{"compound": "trigonal ordered MoS₀.₅Se₁.₅", "space_group": "P3m1, #156", "method": "vdW-DF2", "computed largest Eg near the Fermi energy [eV]": 0.726, "computed energy gap between occupied and unoccupied states [eV]": 0.726}
{"compound": "monoclinic TiSiC₂", "space_group": "Cm, #8", "system": "Sb_Si (site 4 of 5), Sb doping level: 20%", "method": "HSE03", "computed largest Eg near the Fermi energy [eV]": 0.894, "computed energy gap between occupied and unoccupied states [eV]": 0.000}
{"compound": "monoclinic Na₉Sb₂P", "space_group": "C2/m, #12", "method": "HSE06", "computed largest Eg near the Fermi energy [eV]": 1.114, "computed energy gap between occupied and unoccupied states [eV]": 1.114}
{"compound": "B1 AlN", "method": "HSE06", "computed largest Eg near the Fermi energy [eV]": 6.068, "computed energy gap between occupied and unoccupied states [eV]": 6.068, "experiment": "AlN (phase not stated): band gap = 6.2 eV (298 K, second group's measurement, ±0.1 eV, optical absorption)"}
{"compound": "cubic ordered Al₀.₂₅In₀.₇₅N", "space_group": "P4̄3m, #215", "system": "Zn_Al, 1 out of 4", "method": "PBE+D3", "computed largest Eg near the Fermi energy [eV]": 0.341, "computed energy gap between occupied and unoccupied states [eV]": 0.000}
{"compound": "CuPt-ordered GaAlAs2", "space_group": "R3m", "system": "Te substituting for As (next to 1 Al and 3 Ga), 1 in 14", "method": "PBEsol+D3", "computed largest Eg near the Fermi energy [eV]": 0.644, "computed energy gap between occupied and unoccupied states [eV]": 0.000}
{"compound": "monoclinic MgMnO₂", "space_group": "C2/m, #12", "system": "v_Mn⁰, 32-atom host supercell", "method": "PBEsol", "computed largest Eg near the Fermi energy [eV]": 0.426, "computed energy gap between occupied and unoccupied states [eV]": 0.140}
{"compound": "monoclinic ordered SnS₀.₂₅Se₀.₂₅Te₀.₅", "space_group": "P2/m, #10", "system": "S_Te⁰ (site 1 of 2), (001) biaxial strain ε = -1.5% (indexed on the ordered crystal's axes), 32 atoms per cell", "method": "HSE06", "computed largest Eg near the Fermi energy [eV]": 0.310, "computed energy gap between occupied and unoccupied states [eV]": 0.310}